Simulation summary

Within LAK on r2SCAN geometries, a Ga atom (bonded to 4 O; 3.82 Å from the defect) at an O vacancy holding two H (charge 0; as two H on metals; the missing O was bonded to 2 Ga and 1 Zn; nearest metals Zn at 1.8 Å, Ga at 2.0 Å, Ga at 2.2 Å, In at 3.6 Å and Zn at 3.7 Å) in melt-quenched amorphous InGaZnO4 (quench rate 270 K/ps) (remark: such values missed their lab check; a learned potential made the glass; includes a lasting rearrangement of the glass) is found to have a ⁷¹Ga QCC (C_Q) of -4.2 MHz.

Within HSE06 on r2SCAN geometries, a Ga atom (bonded to 5 O; 3.69 Å from the defect) at interstitial H (charge +1; as a hydroxyl; nearest metals Ga at 2.3 Å, Ga at 2.3 Å, Ga at 2.8 Å, Ga at 2.8 Å and Ga at 3.2 Å) in Ga2O3 with an amorphous structure (remark: such values missed their lab check; a learned potential made the glass) is found to have a ⁷¹Ga QCC (C_Q) of 17.4 MHz.